Computed values

| Formula | Symmetry | System | Method | Remark | Result |
|---|---|---|---|---|---|
| (100) BaAgCuSb<sub>2</sub> surface | P4/nmm | 7.1 Å thick film | HISS | doubtful: it includes the strain energy of another functional's geometry | specific surface energy 0.65 J m⁻² |
| (001) Nb<sub>8</sub>Pd surface | Fmmm | 6.9 Å thick film | DFT-PBEsol | - | work function 4.72 eV |
| (001) InHBr surface | C2/m | 4.5 Å thick film | DFT-HSE06 | - | ionization potential 5.96 eV |
| TaWMo<sub>3</sub>S<sub>10</sub> | Cm | 2D sheet, number of layers: 1 | r2SCAN+D3(BJ) | - | average DOS within approximately ±0.2 eV of the Fermi level 0.229 states/eV per atom |